Calculations on triclinic C₁₈H₂₀Cu₂I₂N₂O₄S₂ [P1̄, No. 2] with r2SCAN+rVV10 yield an effective hole mass for density of states calculations of 8.4 m_0, an effective density of states in the valence band at 300 K of 6.1e+20 cm^-3 and an energy spacing of the two uppermost valence bands of 0.09 eV. With r2SCAN with spin–orbit coupling, we obtain for orthorhombic RbIn₂Sn₂Cl₇ [Imm2, No. 44] an energy separation of the spin-split valence bands of 13 meV and an energy separation of the spin-split conduction bands of 200 meV. Calculations on monoclinic Zr₂Rh₂BiSb [Pm, No. 6] with r2SCAN with spin–orbit coupling yield an energy separation of the spin-split valence bands of 0.00 meV, an energy separation of the spin-split conduction bands of 29 meV and a conduction-band spin-splitting coefficient α of 0.19 eV Å. With r2SCAN+U, we obtain for orthorhombic Cs₂KU₂O₇ [Cmcm, No. 63] a formation enthalpy of -2.93 eV per atom. With r2SCAN+rVV10, we obtain for tetragonal K₂YbMgAs₂ [P4̄m2, No. 115] a K 3p orbital occupancy per atom of 6.0, a K 3p-band center vs. VBM (occupied states) of -15.98 eV, an Yb 5d orbital occupancy per atom of 2.0, an Yb 4f orbital occupancy per atom of 13.8, an Yb 4f-band center vs. VBM (occupied states) of -0.07 eV and an As 4s orbital occupancy per atom of 1.6. Calculations on monoclinic Pd₇Bi₂Te₂ [C2/m, No. 12] with DFT-r2SCAN yield a color coordinate L* of 77, an a* of 0.00, a yellowness (b*) of 4 and a C*_ab of 4. Calculations on tetragonal TaMn₂FeC [P4/mmm, No. 123] with DFT-r2SCAN yield a Ta 5d orbital occupancy per atom of 3.9, an occupied Ta 5d band center relative to the Fermi level of -2.64 eV, a Mn 3d orbital occupancy per atom of 5.8, an occupied Mn 3d band center relative to the Fermi level of -2.17 eV, a Fe 3d orbital occupancy per atom of 6.7 and an occupied Fe 3d band center relative to the Fermi level of -2.57 eV. Calculations on RbNaPtF6 [P312] with DFT-r2SCAN yield a formation enthalpy of -2.32 eV per atom. Calculations on monoclinic Ce₂NiF₁₀·8H₂O [P2₁/c, No. 14] with r2SCAN+U+rVV10 yield a hole eff. mass (b direction) of 12 m_0 and a hole effective mass along c of 14 m_0. Calculations on tetragonal TaNb₂Ru [P4/mmm, No. 123] with DFT-r2SCAN yield a minimum niobium–ruthenium bond distance d_min of 2.79 Å and a minimum tantalum–niobium bond distance d_min of 2.79 Å. With DFT-r2SCAN, we obtain for orthorhombic YCo₂AlC [Cmcm, No. 63] a second-order elastic constant C11 of 226 GPa, a second-order elastic constant C12 of 94.7 GPa, a second-order elastic constant C13 of 121 GPa, a second-order elastic constant C22 of 277 GPa, a second-order elastic constant C23 of 75.1 GPa and a second-order elastic constant C33 of 255 GPa. Calculations on orthorhombic BiPt₃O₆ [Cmmm, No. 65] with DFT-r2SCAN yield a D(E_F) of 0.25 per eV per atom. With DFT-r2SCAN, we obtain for monoclinic KPH₂S₂ [C2/c, No. 15] an electron DOS effective mass of 1.5 m_0, a conduction-band effective DOS at 300 K of 4.8e+19 cm^-3, a splitting between the lowest and second-lowest conduction bands of 0.00 eV, a hole effective mass of 3.0 m_0, an effective hole mass for density of states calculations of 7.3 m_0 and an effective density of states in the valence band at 300 K of 5e+20 cm^-3. Calculations on hexagonal PaCuGe [P6̄m2, No. 187] with DFT-r2SCAN yield an unscreened intraband plasma energy of 1.01 eV, a lowest-energy plasmon of 15.84 eV, a plasmonic figure of merit −ε′/ε″ at 633 nm of 0.01, a percentage of solar radiation absorbed by an opaque slab of 48 %, a luminous transmittance of a 10 nm thick film of 26 % and a spectral extent of optical hyperbolicity of 0.00 eV. Calculations on GeB3 [Imma] with DFT-r2SCAN yield a second-order elastic constant C44 of 116 GPa, a second-order elastic constant C55 of 137 GPa and a second-order elastic constant C66 of 129 GPa. With r2SCAN+U, we obtain for trigonal Ba₃CeMn₂O₉ [P3̄m1, No. 164] an energy above the ground-state hull of 67 meV per atom and a theoretical density of 6.62 g/cm³.